Simulation summary

- (100)-oriented MgO with a clean surface, ligand transfer O* + MoF6 → O-MoF5* + F*, which hands F to a top Mg atom (originally bonded to 5 O), surface area of 1.41 nm² per cell: r2SCAN+rVV10 (remark: includes a rearrangement of the surface; its electronic state is in doubt; the path was followed in a higher electronic state) ZPE correction to the reaction energy (separated reactants → product) 0.00 eV